Relaxed structures from a DFT study of these cases:
- bulk polar (Pca21) Hf0.5Zr0.5O2; ordered alloy, stress-free
- bulk rock-salt TiN; stress-free
- bulk fcc Pd; stress-free
- a shorted capacitor of polar (Pca21) Hf0.5Zr0.5O2 (001) on Ti-ended TiN(111) and under Pd(111); 8 cation planes thick, ordered alloy, rock-salt TiN and fcc Pd strained to fit the film, abrupt single-domain model

They can include metastable forms, forms that only their symmetry keeps from distorting, and reference structures, such as a clean host or a free molecule. Many lattices were held, and may come from another functional. Learned potentials proposed many of the starting structures, and made any amorphous part.

A periodic stack of film and electrode (24 Hf, 30 N, 96 O, 60 Pd, 40 Ti and 24 Zr atoms), relaxed in r2SCAN+rVV10 with its third lattice vector free:
274
Lattice="5.2453 0 0 0.0046 15.1053 0 -1.8694 -5.9228 40.8969" pbc="T T T"
Zr 2.523 7.544 0.05
Hf 5.118 14.971 0.017
Zr 2.564 2.424 0.071
Hf 5.186 4.948 0.06
Hf 5.209 9.921 0.133
Zr 2.575 12.553 0.145
O 3.453 5.852 0.609
O 0.811 1.505 0.698
O 0.821 6.604 0.715
O 3.431 0.763 0.804
O 3.458 10.908 0.787
O 0.818 11.575 0.794
O 4.117 3.448 1.102
O 1.483 3.917 1.094
O 4.115 8.502 1.158
O 4.129 13.549 1.25
O 1.451 13.969 1.184
O 1.477 8.962 1.274
Hf 0.238 2.51 2.512
Zr 2.866 4.88 2.509
Zr 2.876 -0.167 2.611
Hf 0.269 7.575 2.571
Zr 2.876 9.922 2.622
Hf 0.252 12.605 2.596
O 2.011 1.585 3.139
O 4.653 5.829 3.112
O 2.032 6.609 3.139
O 4.656 0.812 3.208
O 4.684 10.855 3.2
O 2.047 11.67 3.182
O 3.94 3.484 3.702
O 1.296 3.92 3.698
O 3.967 8.497 3.763
O 1.321 8.948 3.801
O 3.965 13.541 3.8
O 1.309 13.994 3.784
Hf -0.097 4.853 5.035
Hf -0.101 -0.174 5.102
Zr 2.521 2.521 5.058
Zr 2.526 7.549 5.103
Hf -0.091 9.889 5.103
Zr 2.526 12.592 5.124
O 3.346 0.76 5.628
O 3.366 5.787 5.606
O 0.723 6.601 5.632
O 3.352 10.816 5.633
O 0.735 1.574 5.657
O 0.726 11.642 5.674
O 4.081 3.467 6.261
O 1.432 3.924 6.259
O 4.075 8.497 6.306
O 1.429 8.946 6.316
O 4.075 13.541 6.322
O 1.428 13.992 6.317
Zr 2.865 -0.162 7.62
Hf 0.245 2.541 7.574
Zr 2.87 4.865 7.583
Hf 0.245 7.569 7.599
Zr 2.867 9.9 7.619
Hf 0.245 12.609 7.613
O 4.674 0.779 8.142
O 2.039 1.611 8.124
O 4.669 5.807 8.139
O 2.048 6.64 8.104
O 2.051 11.68 8.127
O 4.676 10.84 8.152
O 1.32 -1.109 8.835
O 3.965 3.468 8.801
O 1.319 3.929 8.8
O 3.97 8.5 8.827
O 1.321 8.954 8.831
O 3.97 13.542 8.836
Hf -0.105 -0.179 10.112
Zr 2.517 2.526 10.107
Hf -0.104 4.853 10.091
Zr 2.519 7.557 10.122
Hf -0.102 9.888 10.112
Zr 2.521 12.594 10.13
O 3.327 0.738 10.602
O 0.701 1.6 10.629
O 3.332 5.769 10.6
O 0.7 6.632 10.62
O 3.329 10.801 10.606
O 0.698 11.671 10.629
O 4.056 -1.568 11.35
O 1.408 -1.102 11.348
O 4.059 3.465 11.329
O 1.413 3.933 11.328
O 4.058 8.498 11.346
O 1.412 8.965 11.346
Zr 2.868 -0.16 12.625
Hf 0.247 2.533 12.591
Zr 2.871 4.873 12.613
Hf 0.248 7.567 12.603
Zr 2.871 9.908 12.627
Hf 0.249 12.603 12.608
O 2.088 1.663 13.034
O 2.092 6.697 13.027
O 2.096 11.738 13.027
O -0.527 0.722 13.064
O -0.526 5.752 13.058
O -0.522 10.786 13.06
O 3.99 3.44 13.85
O 3.988 -1.591 13.863
O 1.337 -1.095 13.864
O 1.336 3.937 13.85
O 3.992 8.475 13.86
O 1.338 8.97 13.861
Hf -0.128 -0.169 15.076
Zr 2.505 2.509 15.07
Hf -0.128 4.862 15.065
Zr 2.506 7.538 15.077
Hf -0.127 9.902 15.074
Zr 2.508 12.576 15.079
O 3.219 0.625 15.332
O 3.22 5.651 15.322
O 3.216 10.686 15.315
O 0.604 1.701 15.372
O 0.599 6.735 15.359
O 0.6 11.779 15.354
O 3.991 -1.613 16.393
O 1.342 -1.061 16.388
O 3.992 3.419 16.386
O 1.345 3.97 16.379
O 3.993 8.452 16.389
O 1.347 9.006 16.383
Zr 2.856 -0.112 17.449
Hf 0.252 2.454 17.411
Zr 2.857 4.922 17.443
Hf 0.255 7.485 17.407
Zr 2.86 9.957 17.443
Hf 0.255 12.52 17.409
O -0.486 0.616 17.523
O 2.153 1.752 17.536
O -0.483 5.647 17.52
O 2.158 6.787 17.502
O -0.481 10.681 17.493
O 2.159 11.822 17.505
Pd 0.911 -1.29 19.776
Pd 3.529 -1.338 19.809
Pd -0.462 1.175 19.804
Pd 2.154 1.257 19.829
Pd 0.91 3.749 19.777
Pd 3.527 3.695 19.806
Pd -0.464 6.208 19.796
Pd 2.153 6.294 19.824
Pd 3.522 8.734 19.804
Pd 0.903 8.783 19.768
Pd -0.458 11.25 19.799
Pd 2.159 11.327 19.823
Pd -0.403 7.743 22.048
Pd -0.398 -2.326 22.058
Pd 2.22 -2.289 22.106
Pd 0.901 0.222 22.093
Pd 3.514 0.222 22.095
Pd -0.402 2.707 22.055
Pd 2.215 2.745 22.106
Pd 0.898 5.267 22.094
Pd 3.511 5.254 22.081
Pd 2.212 7.787 22.1
Pd 0.904 10.3 22.088
Pd 3.518 10.291 22.086
Pd 0.915 -3.303 24.345
Pd 3.54 -3.292 24.327
Pd -0.373 -0.784 24.31
Pd 2.245 -0.778 24.344
Pd 0.904 1.733 24.334
Pd 3.526 1.739 24.339
Pd -0.386 4.247 24.3
Pd 2.236 4.264 24.334
Pd 0.91 6.783 24.344
Pd 3.534 6.764 24.313
Pd -0.371 9.28 24.293
Pd 2.254 9.304 24.34
Pd 0.967 -1.793 26.593
Pd 3.599 -1.746 26.584
Pd 2.169 0.733 26.599
Pd -0.45 0.775 26.594
Pd 0.949 3.262 26.569
Pd 3.565 3.272 26.59
Pd -0.423 5.768 26.579
Pd 2.188 5.804 26.585
Pd 0.977 8.339 26.59
Pd 3.602 8.268 26.559
Pd -0.409 10.811 26.575
Pd 2.231 10.831 26.6
Pd 0.773 -0.229 28.835
Pd 3.462 4.893 28.828
Pd -0.224 7.336 28.836
Pd -0.287 -2.757 28.917
Pd 2.367 -2.694 28.861
Pd 3.426 -0.17 28.934
Pd 2.347 2.286 28.876
Pd -0.291 2.372 28.902
Pd 0.856 4.796 28.905
Pd 2.357 7.373 28.918
Pd 3.495 9.795 28.853
Pd 0.884 9.945 28.881
Ti 1.481 -3.08 31.045
Ti -1.104 -1.535 31.024
Ti -1.114 1.434 31.033
Ti 1.499 2.998 31.037
Ti -1.05 4.452 31.042
Ti 1.536 5.999 31.007
Ti -1.131 7.529 31.033
Ti 1.551 9.007 31.017
Ti -1.063 10.569 31.024
Ti 1.57 -0.029 31.064
N 2.401 -4.569 32.143
N -0.22 6.002 32.13
N -0.224 9.026 32.137
N -0.234 -3.043 32.208
N 2.394 -1.56 32.167
N -0.219 -0.048 32.176
N 2.395 1.478 32.186
N -0.223 2.953 32.196
N 2.413 4.483 32.15
N 2.393 7.504 32.193
Ti 3.282 5.993 33.337
Ti 0.645 7.505 33.331
Ti 0.643 -4.574 33.363
Ti 3.266 -3.05 33.352
Ti 0.651 -1.549 33.367
Ti 3.277 -0.046 33.389
Ti 0.647 1.466 33.372
Ti 3.273 2.964 33.352
Ti 0.661 4.493 33.358
Ti 3.268 9.033 33.359
N -1.109 -4.563 34.592
N 1.52 -3.06 34.604
N -1.098 -1.549 34.61
N 1.526 -0.046 34.619
N -1.102 1.458 34.619
N 1.529 2.962 34.598
N -1.088 4.475 34.583
N 1.531 5.994 34.569
N -1.1 7.513 34.58
N 1.515 9.028 34.581
Ti 2.397 -4.57 35.835
Ti -0.238 -3.068 35.848
Ti -0.211 2.973 35.835
Ti 2.395 4.473 35.821
Ti -0.214 6.001 35.815
Ti 2.377 7.524 35.793
Ti -0.221 9.025 35.817
Ti 2.386 -1.555 35.867
Ti -0.219 -0.044 35.872
Ti 2.409 1.452 35.879
N 0.625 -4.573 37.024
N 3.29 -3.048 37.045
N 3.271 2.966 37.048
N 0.68 4.494 36.98
N 3.298 5.992 36.971
N 0.636 7.507 36.99
N 3.235 9.028 37.015
N 0.668 -1.568 37.084
N 3.256 -0.042 37.061
N 0.643 1.458 37.061
Ti 1.567 -3.125 38.138
Ti -1.077 -1.523 38.131
Ti -1.033 4.477 38.09
Ti 1.556 5.987 38.073
Ti -1.116 7.526 38.102
Ti -1.172 -4.584 38.161
Ti 1.536 -0.053 38.211
Ti -1.084 1.464 38.211
Ti 1.48 3.002 38.168
Ti 1.418 9.015 38.161
O 2.484 4.538 39.243
O -0.138 6.038 39.242
O 2.377 -4.685 39.368
O -0.41 8.958 39.41
O -0.395 3.062 39.512
O 2.279 7.567 39.463

A periodic stack of film and electrode (24 Hf, 30 N, 96 O, 60 Pd, 40 Ti and 24 Zr atoms), relaxed in r2SCAN+rVV10 with its third lattice vector free:
274
Lattice="5.2453 0 0 0.0046 15.1053 0 -2.0411 3.1163 41.2849" pbc="T T T"
O 3.532 0.881 0.642
O 3.533 5.914 0.639
O 3.536 10.951 0.643
O 0.908 1.42 0.692
O 0.912 6.453 0.7
O 0.914 11.489 0.697
O 4.184 3.488 1.174
O 1.548 3.868 1.205
O 4.187 8.523 1.177
O 1.55 8.904 1.207
O 4.188 13.558 1.177
O 1.551 13.939 1.205
Hf 0.309 2.491 2.395
Zr 2.922 4.925 2.385
Hf 0.314 7.527 2.398
Zr 2.926 9.96 2.386
Hf 0.315 12.562 2.396
Zr 2.926 14.995 2.385
O 4.656 0.884 3.236
O 2.028 1.51 3.217
O 4.657 5.922 3.236
O 2.031 6.546 3.222
O 4.661 10.956 3.237
O 2.032 11.58 3.222
O 3.945 3.549 3.696
O 1.304 3.865 3.712
O 3.951 8.585 3.701
O 1.309 8.901 3.718
O 3.95 13.618 3.701
O 1.309 13.936 3.716
Zr 2.592 2.534 4.945
Hf -0.036 4.866 4.945
Zr 2.6 7.572 4.947
Hf -0.031 9.905 4.947
Zr 2.596 12.607 4.948
Hf -0.034 14.936 4.947
O 3.473 0.851 5.742
O 3.479 5.892 5.743
O 3.481 10.926 5.742
O 0.844 1.48 5.771
O 0.855 6.515 5.779
O 0.854 11.551 5.778
O 4.18 3.523 6.242
O 1.536 3.868 6.246
O 4.188 8.563 6.254
O 1.548 8.906 6.258
O 4.185 13.593 6.257
O 1.54 13.94 6.254
Hf 0.283 2.525 7.486
Zr 2.899 4.889 7.474
Hf 0.299 7.57 7.481
Zr 2.912 9.941 7.481
Hf 0.3 12.603 7.49
Zr 2.907 14.961 7.481
O 4.624 0.899 8.33
O 2.018 1.519 8.274
O 4.637 5.946 8.312
O 2.01 6.546 8.31
O 4.657 10.963 8.314
O 2.033 11.6 8.287
O 3.947 3.551 8.765
O 1.31 3.881 8.777
O 3.96 8.588 8.794
O 1.32 8.918 8.8
O 3.955 13.616 8.798
O 1.311 13.959 8.8
Zr 2.603 2.493 10.022
Hf -0.024 4.891 9.995
Zr 2.611 7.567 10.021
Hf -0.027 9.918 10.023
Zr 2.593 12.61 10.037
Hf -0.057 14.946 10.041
O 0.815 1.508 10.788
O 3.512 5.929 10.842
O 3.497 10.936 10.84
O 0.87 11.551 10.83
O 3.493 0.879 10.917
O 0.89 6.499 10.901
O 4.185 3.558 11.263
O 1.545 3.87 11.312
O 1.581 8.901 11.349
O 1.534 13.946 11.337
O 4.225 8.567 11.35
O 4.172 13.599 11.358
Hf 0.269 2.548 12.513
Zr 2.916 4.888 12.531
Hf 0.348 7.58 12.575
Zr 2.959 9.93 12.578
Hf 0.307 12.581 12.554
Zr 2.889 14.9 12.667
O 1.935 1.512 13.201
O -0.587 5.969 13.446
O -0.529 10.895 13.397
O 2.058 11.59 13.379
O 2.022 6.502 13.478
O 4.501 1.053 13.626
O 4.01 3.572 13.747
O 1.389 3.826 13.847
O 1.246 13.964 13.843
O 4.05 8.533 13.905
O 1.433 8.918 13.907
O 4.045 13.472 13.872
Zr 2.72 2.279 14.931
Hf 0.057 4.835 15.027
Hf -0.013 9.866 15.115
Zr 2.525 12.719 15.102
Zr 2.645 7.561 15.158
Hf -0.308 14.9 15.182
O 1.1 16.31 15.994
O 1.35 6.125 16.139
O 1.27 11.234 16.103
O 3.91 11.211 16.058
O 4.058 3.704 16.17
O 3.98 6.211 16.182
O 1.093 13.704 16.346
O 1.443 3.592 16.39
O 1.348 8.695 16.432
O 4.013 8.722 16.435
O 3.87 16.331 16.483
O 3.834 13.672 16.599
Zr 2.364 15.1 17.223
Hf 0.013 2.556 17.422
Zr 2.701 4.918 17.42
Hf 0.076 7.318 17.388
Hf -0.035 12.262 17.422
Zr 2.67 10.02 17.529
O 3.541 2.902 18.693
O 0.878 10.636 18.673
O 3.534 11.887 18.707
O 0.962 16.328 18.719
O 0.844 13.468 18.88
O 3.435 14.976 18.97
Ti 1.816 2.909 20.007
Ti -0.91 4.409 19.983
Ti 1.693 5.962 20.004
Ti -0.869 10.431 20.024
Ti -0.951 7.426 20.07
Ti 1.65 9 20.056
Ti 1.753 11.953 20.084
Ti -0.917 13.473 20.121
Ti 1.666 14.975 20.148
Ti -0.919 16.49 20.086
N -0.009 2.901 21.139
N 2.593 4.428 21.147
N -0.044 5.929 21.117
N 2.542 7.457 21.115
N -0.071 8.935 21.17
N 2.595 10.444 21.195
N -0.027 11.959 21.189
N 2.579 13.472 21.228
N -0.058 14.981 21.233
N 2.59 16.499 21.193
Ti 0.82 4.419 22.317
Ti 3.449 5.922 22.325
Ti 0.837 7.43 22.344
Ti 3.443 8.942 22.348
Ti 3.455 2.922 22.357
Ti 0.806 10.453 22.381
Ti 3.457 11.953 22.397
Ti 0.842 13.469 22.404
Ti 3.478 14.992 22.385
Ti 0.842 16.507 22.374
N 1.714 2.919 23.587
N -0.909 4.424 23.579
N 1.706 5.926 23.582
N -0.924 7.432 23.592
N 1.702 8.938 23.601
N -0.916 10.446 23.617
N 1.707 11.953 23.622
N -0.914 13.469 23.625
N 1.711 14.997 23.621
N -0.907 16.514 23.604
Ti -0.035 2.906 24.841
Ti 2.579 4.426 24.807
Ti -0.044 5.921 24.828
Ti 2.58 7.423 24.839
Ti -0.044 8.941 24.839
Ti 2.588 10.442 24.838
Ti -0.047 14.985 24.842
Ti -0.032 11.961 24.863
Ti 2.584 13.481 24.865
Ti 2.585 16.505 24.852
N 3.46 2.892 26.006
N 0.828 4.425 26.027
N 3.459 5.931 26.035
N 0.838 7.417 25.987
N 3.463 11.972 26.007
N 0.839 16.522 26.015
N 3.452 8.939 26.055
N 0.831 10.442 26.058
N 0.841 13.471 26.065
N 3.45 14.989 26.054
Ti -0.961 4.395 27.141
Ti -0.879 7.443 27.147
Ti 1.732 2.943 27.16
Ti 1.709 5.915 27.174
Ti 1.681 8.907 27.174
Ti -0.944 10.476 27.182
Ti 1.74 11.933 27.168
Ti -0.91 13.477 27.187
Ti 1.669 15.018 27.155
Ti -0.884 16.474 27.165
Pd 2.393 4.627 29.273
Pd 0.881 7.203 29.272
Pd 3.467 7.165 29.338
Pd -0.298 9.61 29.336
Pd 2.33 9.764 29.34
Pd 3.49 12.177 29.279
Pd -0.243 14.763 29.285
Pd 0.91 17.193 29.297
Pd 3.527 17.296 29.31
Pd -0.203 4.699 29.374
Pd 0.826 12.234 29.353
Pd 2.399 14.684 29.384
Pd 1.024 3.687 31.604
Pd 3.654 3.73 31.62
Pd 2.239 6.202 31.603
Pd -0.378 6.257 31.604
Pd 0.998 8.748 31.628
Pd 3.603 8.741 31.612
Pd -0.375 11.226 31.601
Pd 2.245 11.296 31.628
Pd 1.023 13.799 31.621
Pd 3.656 13.762 31.623
Pd -0.349 16.297 31.617
Pd 2.284 16.302 31.594
Pd -0.334 2.742 33.868
Pd 2.287 2.743 33.855
Pd 0.956 5.245 33.87
Pd -1.661 5.25 33.877
Pd -0.347 7.776 33.864
Pd 2.274 7.773 33.866
Pd -1.658 10.278 33.876
Pd 0.964 10.287 33.888
Pd -0.324 12.802 33.86
Pd 2.296 12.824 33.879
Pd -1.643 15.314 33.88
Pd 0.976 15.325 33.876
Pd 2.26 4.28 36.132
Pd -1.707 6.79 36.076
Pd 0.922 6.779 36.089
Pd 2.267 9.315 36.136
Pd -1.697 11.824 36.078
Pd 0.93 11.818 36.093
Pd 2.268 14.354 36.139
Pd -1.7 16.865 36.073
Pd 0.929 16.852 36.09
Pd -0.35 4.254 36.152
Pd -0.343 9.284 36.156
Pd -0.342 14.321 36.154
Pd -0.537 5.683 38.305
Pd -0.534 10.719 38.307
Pd -0.534 15.752 38.306
Pd 0.84 3.223 38.396
Pd -1.771 3.279 38.37
Pd 2.097 5.678 38.375
Pd -1.765 8.316 38.371
Pd 0.847 8.258 38.397
Pd 2.1 10.717 38.377
Pd 0.847 13.294 38.398
Pd -1.765 13.351 38.375
Pd 2.1 15.752 38.373
O 1.633 7.058 40.016
O 1.628 12.098 40.022
O 1.63 17.133 40.021
O -0.98 6.587 40.102
O -0.986 11.61 40.107
O -0.981 16.65 40.104
Zr 0.554 5.71 41.16
Hf 3.182 7.902 41.183
Zr 0.556 10.745 41.162
Hf 3.183 12.937 41.182
Zr 0.557 15.781 41.16
Hf 3.183 17.972 41.181
